{"formula": "InSb3N2As2", "sg": "P3m1", "xc": "GGA-PBEsol", "remark": "doubtful: it relaxed to a cell whose proportions differ from the given one's by over 8%", "formation enthalpy [eV/atom]": 0.42}
{"formula": "L12 TiPd3", "sg": "Pm-3m, No. 221", "case": "biaxially strained by -1.5% in the (111) plane", "xc": "MEAM (force field)", "total energy per atom referenced to zero strain [meV atom⁻¹]": 6.549, "mean biaxial stress (tension positive) [GPa]": -4.880}